{"formula": "MnNiO6Te", "sg": "P42nm", "xc": "r2SCAN+U", "mass per unit volume [g/cm^3]": 6.05}
{"formula": "S18Cl2", "sg": "C2", "xc": "r2SCAN+D4", "calculated Eg (direct) [eV]": 2.56}
{"formula": "MgO5V2", "sg": "Cmcm", "xc": "PBEsol", "frontier d bandwidth Wd [eV]": 1.09, "largest hopping integral in the frontier d bands [eV]": 0.104, "dimension of the network formed by the dominant hoppings tij": 2, "spread of the on-site energies of the frontier d orbitals [eV]": 0.00}
{"formula": "orthorhombic lithium copper vanadate", "xc": "r2SCAN+U", "formation energy per atom [eV/atom]": -1.97}
{"formula": "potassium hexahydridoplatinate(IV) (K2PtH6)", "sg": "Fm-3m", "xc": "derived from r2SCAN and from the RPA on formation and cohesion (on PBE's orbitals)", "RPA correction to the formation energy [eV/atom]": 0.08}
{"formula": "AgBrF8Rb2", "sg": "Immm", "xc": "r²SCAN", "magnetization M [μ_B/atom]": 0.00}
{"formula": "B4CoFe3", "sg": "Pmm2", "xc": "r²SCAN", "magnetization M [μ_B/atom]": 0.32}
{"formula": "ClFe2La2", "sg": "P63/mmc", "xc": "r²SCAN", "largest atomic magnetic moment [μ_B]": 2.24, "saturation magnetic polarisation Js [T]": 0.00, "absolute DOS spin polarization at EF [%]": 0.0, "E(lowest non-FM order) − E(FM) [meV per magnetic atom]": -31}
{"formula": "AlGaNi2Sn", "sg": "P3m1", "xc": "PBE", "mean atomic volume [Å³ per atom]": 15.4}
{"formula": "LiMnO4Ta", "sg": "Imma", "xc": "r2SCAN+U", "largest atomic magnetic moment [μ_B]": 4.01, "saturation magnetic polarisation Js [T]": 0.00, "E(lowest non-FM order) − E(FM) [meV per magnetic atom]": -12}
{"formula": "TiSI", "sg": "Pmmn", "xc": "r2SCAN+rVV10", "mass per unit volume [g/cm^3]": 4.58, "E_hull (compound itself excluded from the hull) [meV/atom]": 26, "cohesive energy (E_coh) [eV/atom]": 4.47, "total DOS at the Fermi energy [per eV per atom]": 0.38}
{"formula": "cesium hexabromoselenate(IV) (Cs2SeBr6)", "sg": "P-3m1", "xc": "HSE06", "calculated Eg (direct) [eV]": 2.76}
{"formula": "Fe3TiO6", "sg": "P1", "xc": "r2SCAN+U", "largest atomic magnetic moment [μ_B]": 3.94, "saturation magnetic polarisation Js [T]": 0.68, "E(lowest non-FM order) − E(FM) [meV per magnetic atom]": -78}
{"formula": "Cs3BaAsI2", "sg": "P-6m2", "xc": "r²SCAN", "mass per unit volume [g/cm^3]": 3.89, "E_hull (compound itself excluded from the hull) [meV/atom]": 99, "cohesive energy (E_coh) [eV/atom]": 2.70}
{"formula": "Ni2SnY6", "sg": "Immm", "xc": "r²SCAN", "mass per unit volume [g/cm^3]": 5.50, "E_hull (compound itself excluded from the hull) [meV/atom]": 35, "cohesive energy (E_coh) [eV/atom]": 4.55, "total DOS at the Fermi energy [per eV per atom]": 0.76}
{"formula": "CoScSi", "sg": "Pnma", "xc": "r²SCAN", "mean atomic volume [Å³ per atom]": 14.4}
{"formula": "chromic arsenate (CrAsO4)", "sg": "P-421m", "xc": "r2SCAN+U", "E_hull (compound itself excluded from the hull) [meV/atom]": 18}
{"formula": "F20Hg7Mn3", "sg": "R-3m", "xc": "r2SCAN+U", "magnetization M [μ_B/atom]": 0.00}
{"formula": "LaNpN3", "sg": "Imma", "xc": "r²SCAN", "formation energy per atom [eV/atom]": -1.55}
{"formula": "BPt6Rh2", "sg": "P63/mmc", "xc": "r²SCAN", "mass per unit volume [g/cm^3]": 18.22, "cohesive energy (E_coh) [eV/atom]": 5.79, "total DOS at the Fermi energy [per eV per atom]": 1.377}
{"formula": "Ca2Cu6P5", "sg": "I4/mmm", "case": "non-spin-polarized", "xc": "r²SCAN", "formation energy per atom [eV/atom]": -0.55}
{"formula": "Na3AlTi2O6", "sg": "C2/m", "xc": "r²SCAN", "mass per unit volume [g/cm^3]": 3.86, "E_hull (compound itself excluded from the hull) [meV/atom]": 37, "cohesive energy (E_coh) [eV/atom]": 5.47}
{"formula": "potassium germanium fluoride (K2GeF6)", "sg": "P-3m1", "xc": "r²SCAN", "K0 [GPa]": 34}
{"formula": "FeMnP", "sg": "P63mc", "xc": "r²SCAN", "mass per unit volume [g/cm^3]": 6.54, "E_hull (compound itself excluded from the hull) [meV/atom]": 223, "cohesive energy (E_coh) [eV/atom]": 4.07, "total DOS at the Fermi energy [per eV per atom]": 0.50}
{"formula": "AgCl3Mn", "sg": "R-3", "xc": "r2SCAN+U", "magnetization M [μ_B/atom]": 0.00}
{"formula": "Al3NbTi4", "sg": "I4/mmm", "case": "non-spin-polarized", "xc": "r²SCAN", "K0 [GPa]": 128}
{"formula": "Cl2GdO4Re", "sg": "C2/m", "xc": "r²SCAN", "mass per unit volume [g/cm^3]": 4.20, "E_hull (compound itself excluded from the hull) [meV/atom]": 21, "cohesive energy (E_coh) [eV/atom]": 5.41}
{"formula": "Na2MgAl10O17", "sg": "R3m", "lab value": "Na2MgAl10O17 (β''-Al2O3, R-3m): density = 3.3 g/cm³", "xc": "r2SCAN+rVV10", "mass per unit volume [g/cm^3]": 3.33, "E_hull (compound itself excluded from the hull) [meV/atom]": 13, "cohesive energy (E_coh) [eV/atom]": 6.20}
{"formula": "GeMnOs2", "sg": "Fm-3m", "xc": "r²SCAN", "formation energy per atom [eV/atom]": -0.03}
{"formula": "Cs3CoFe3O8", "sg": "P1", "xc": "r2SCAN+U", "mass per unit volume [g/cm^3]": 4.35, "E_hull (compound itself excluded from the hull) [meV/atom]": 16}
{"formula": "YNi4Pb", "sg": "F-43m", "xc": "r²SCAN", "mass per unit volume [g/cm^3]": 10.00, "cohesive energy (E_coh) [eV/atom]": 4.47, "total DOS at the Fermi energy [per eV per atom]": 0.86}
{"formula": "Cl2FTi", "sg": "Immm", "xc": "r²SCAN", "largest atomic magnetic moment [μ_B]": 0.64, "saturation magnetic polarisation Js [T]": 0.00, "E(lowest non-FM order) − E(FM) [meV per magnetic atom]": -24}